{"compound": "Mo on Ni's site in amorphous Ni50Ta50", "system": "mean over sites", "method": "PBEsol on r2SCAN geometries", "remark": "not checked against measurements; a learned potential made the glass; only 2 sites gave a value; sites were chosen for an easy hop of the host's atom", "vacancy binding energy, Eb, with a neighbouring Ni vacancy (positive if attractive) [eV]": 0.24}
{"compound": "Ni-site Cu in amorphous Ni50Zr50", "system": "averaged over sites", "method": "r²SCAN", "remark": "not checked against measurements; a learned potential made the glass; only 1 site gave a value; sites were chosen for an easy hop of the host's atom", "vacancy binding energy, Eb, with a neighbouring Ni vacancy (positive if attractive) [eV]": -0.01, "migration barrier into a neighboring Ni vacancy [eV]": 0.55}